Simulation summary

We ran r²SCAN+rVV10 on C10H8CoN2S2 (space group C2/c, #15) and found that its electron effective mass is 41.00 electron masses.
When cesium sodium indium fluoride (Cs2NaInF6) (space group Fm-3m, #225) is calculated with r²SCAN, the electron effective mass is 0.58 electron masses.
We ran r²SCAN+rVV10 on BaGeSiS4 (space group P21/m, #11) and found that its electron effective mass is 0.95 electron masses.
When C9H9BrCuN5 (space group P-1, #2) is calculated with r²SCAN+rVV10, the electron effective mass is 3.20 electron masses.
We ran r²SCAN+rVV10 on Ba4BiTe2Br (space group I4/mmm, #139) and found that its electron effective mass is 0.37 electron masses.
When yttrium chromium sulfide (YCrS3) (space group Pnma, #62) is calculated with r²SCAN, the electron effective mass is 0.55 electron masses.
When KUH2Cl8 (space group P-1) is calculated with r²SCAN+rVV10, the electron effective mass is 15.00 electron masses.
When Ba2AsAt (space group R-3m) is calculated with r²SCAN+rVV10, the electron effective mass is 0.45 electron masses.
We ran r²SCAN on yttrium copper gold oxide (YCu4Au3O12) (space group Im-3, #204) and found that its electron effective mass is 1.80 electron masses.
We ran r²SCAN on Tl2Rh2SnS6 (space group P-31m) and found that its electron effective mass is 0.36 electron masses.
We ran r²SCAN on silver scandium selenide (AgScSe2) (space group Cm, #8) and found that its electron effective mass is 1.40 electron masses.
When francium cerium cadmium telluride (FrCeCdTe3) (space group Cmcm, #63) is calculated with r²SCAN+rVV10, the electron effective mass is 19.00 electron masses.
When LiNbSiO5 (space group C2/c, #15) is calculated with r²SCAN, the electron effective mass is 1.40 electron masses.
When C15H8N2OS (space group P21, #4) is calculated with r²SCAN+rVV10, the electron effective mass is 10.00 electron masses.
We ran r²SCAN on Ra2PtH6 (space group Cmce) and found that its electron effective mass is 0.47 electron masses.
When Sr3W2O9 (space group C2/c) is calculated with r²SCAN, the electron effective mass is 1.40 electron masses.
We ran r²SCAN on CsV2SbO8 (space group P-3, #147) and found that its electron effective mass is 3.60 electron masses.
We ran r²SCAN+rVV10 on AcCl3 (space group P63/m) and found that its electron effective mass is 0.86 electron masses.
When europium niobium oxide (Eu3NbO7) (space group P-1, #2) is calculated with r²SCAN, the electron effective mass is 47.00 electron masses.
When Be2(BO3)I (space group R-3c, #167) is calculated with r²SCAN, the electron effective mass is 1.50 electron masses.
We ran r²SCAN on LiNdP4O12 (space group C2/c, #15) and found that its electron effective mass is 0.58 electron masses.
When BiSI (space group P21/m) is calculated with r²SCAN+rVV10, the electron effective mass is 0.33 electron masses.
When cesium copper mercury sulfide (CsCuHgS2) (space group P2/c, #13) is calculated with r²SCAN+rVV10, the electron effective mass is 0.67 electron masses.
We ran r²SCAN on lead titanium oxide (PbTiO3) (space group R-3c, #167) and found that its electron effective mass is 0.77 electron masses.